Sr6CeO8 (space group Fm-3m) was studied in r2SCAN, where its volume equals 18.1 Å³/atom.
Within r2SCAN, Fe3Se4 (space group P-1) is found to have a mean Bader charge (Fe) of 0.82 e and a mean Bader charge (Se) of -0.62 e.
Within r2SCAN, SrCu₂In₃ (space group Cmcm, no. 63) is found to have a states at the Fermi level of 0.21 per eV per atom.
Experiment gives CuInSe2 (chalcopyrite, I-42d) a band gap of 1.05 eV (p-type). Within r2SCAN+SOC, CuInSe₂ (copper indium diselenide) (space group I-42m, no. 121) is found to have a r2SCAN gap with the coupling of 1.39 eV.
Ti₂TaC₂ (space group C2/c, no. 15) was studied in r2SCAN, where its resistivity times mean free path along worst axis equals 19.4 ×10⁻¹⁶ Ω m².
Within r2SCAN, Sc8PdGa2 (space group C2/m) is found to have a nearest neighbours (Sc–Pd) of 2.70 Å and a nearest neighbours (Sc–Ga) of 2.80 Å.
Within r2SCAN, YCuZrS₄ (space group Imma, no. 74) is found to have a gap slope with pressure of -34.7 meV/GPa, a calculated gap slope with log volume of 2.59 eV, a calculated least direct gap slope with log volume of 2.59 eV and a hydrostatic bulk modulus of 74.6 GPa.
V₅CrRu₂ (space group I4/mmm, no. 139) was studied in r2SCAN, where its states at the Fermi level per eV per atom of its element (V 3d) equals 0.38, its states at the Fermi level per eV per atom of its element (Cr 3d) equals 0.34 and its states at the Fermi level per eV per atom of its element (Ru 4d) equals 0.18.
Heusler Co₂TiAl (space group Fm-3m, no. 225) was studied in r2SCAN, where its states at the Fermi level per eV per atom of its element (Co 3d) equals 0.23, its states at the Fermi level per eV per atom of its element (Ti 3d) equals 0.28 and its states at the Fermi level per eV per atom of its element (Al 3p) equals 0.16.
Mg₃Pd₂Au₃ (space group Pmmm, no. 47) was studied in r2SCAN, where its states at the Fermi level per eV per atom of its element (Pd 4d) equals 0.25 and its states at the Fermi level per eV per atom of its element (Au 5d) equals 0.074.
Na₅PuO₆ (space group C2/m, no. 12) was studied in r2SCAN, where its bulk modulus equals 60 GPa.
Co₂Ta₉S₆ (space group P-62m, no. 189) was studied in r2SCAN, where its shear modulus equals 63.3 GPa, its Young's modulus equals 165 GPa, its Poisson ratio equals 0.30, its density equals 10.6 g/cm³, its hydrostatic bulk modulus equals 137 GPa and its universal anisotropy index equals 0.12.
Within HSE06, MgGa₂GeO₆ (space group C2/c, no. 15) is found to have a calculated least direct gap of 4.08 eV and a calculated band gap with spin-orbit coupling of 4.08 eV.
Within r2SCAN+rVV10, SrCaNiGa (space group R3m, no. 160) is found to have a quadrupole coupling size (Ca) of 0.222 MHz, a highest NQR line (Ca) of 0.048 MHz, a field gradient Vzz (Ni) of 2.72 ×10²¹ V/m², a field gradient's asymmetry (Ni) of 0.00, a quadrupole coupling size (Ni) of 10.7 MHz and a highest NQR line (Ni) of 5.33 MHz.
Within r2SCAN, ZnSnP₂O₇ (space group P-1, no. 2) is found to have an elastic constant (C44) of 42.8 GPa, an elastic constant (C55) of 15.9 GPa, an elastic constant (C66) of 27.6 GPa, an elastic constant (C14) of -3.4 GPa, an elastic constant (C15) of -11.4 GPa and an elastic constant (C16) of -6.3 GPa.
Within r2SCAN, La₂Pt₆Al (space group P-3m1, no. 164) is found to have an interband ε2 (3 eV) of 16 and an interband ε2 (5 eV) of 8.5.
Within r2SCAN+SOC, FrPbAs (space group R3m, no. 160) is found to have a valence spin splitting of 200 meV, a conduction spin splitting of 460 meV and a conduction spin splitting coefficient α of 2.2 eV Å.
Within r2SCAN, Ca3PtIn5 (space group P-62m) is found to have a states at the Fermi level per eV per atom of its element (Ca 3d) of 0.29, a states at the Fermi level per eV per atom of its element (Pt 5d) of 0.13, a states at the Fermi level per eV per atom of its element (In 5s) of 0.036 and a states at the Fermi level per eV per atom of its element (In 5p) of 0.38.
Within r2SCAN+rVV10, Ba₂SiS₄ (barium thiosilicate) (space group Pnma, no. 62) is found to have a bulk modulus of 42 GPa.
Within r2SCAN, CrCo7 (space group P-6m2) is found to have a plasma frequency of 4.31 eV, a rms Fermi velocity of 3.06 ×10⁵ m/s, a resistivity times mean free path of 9.68 ×10⁻¹⁶ Ω m², a lowest plasma frequency of 3.50 eV, a highest plasma frequency of 5.60 eV and a resistivity times mean free path along best axis of 5.62 ×10⁻¹⁶ Ω m².
Within r2SCAN, La₃Cr₂C₆ (space group P6₃/m, no. 176) is found to have an energy of formation of -0.28 eV/atom.
GdTi₂O₅ (space group Pbam, no. 55) was studied in r2SCAN, where its mean spins with what they induce (Gd) equals 6.98 μB.
Within r2SCAN, Fe₂Pd₈Sb (space group C2/m, no. 12) is found to have an electrons per atom (filled shells, Sb 5p) of 3.2 and a band centre from the Fermi level (filled shells, Sb 5p) of -4.64 eV.
Co₂PdTe₆ (space group P-31m, no. 162) was studied in r2SCAN+rVV10, where its plasma frequency equals 4.40 eV, its rms Fermi velocity equals 6.27 ×10⁵ m/s, its resistivity times mean free path equals 17.4 ×10⁻¹⁶ Ω m², its lowest plasma frequency equals 3.57 eV, its highest plasma frequency equals 4.76 eV and its resistivity times mean free path along best axis equals 14.9 ×10⁻¹⁶ Ω m².